First-principles data

Compound  Case  Functional  Bond length from Pt to the ligand's carboxyl O [Å]  Bond length from Pt to hydroxide [Å]  Shortest bond length from Pt to water [Å]  Longest bond length from Pt to water [Å]
[Pt(C2H3O2)(OH)(H2O)2] in aqueous solution  square planar, singlet, ligand bound by 1 carboxyl O; ligand, in any protonation state: acetate  B3LYP-D4/C-PCM with no outer waters  2.062  1.995  2.041  2.064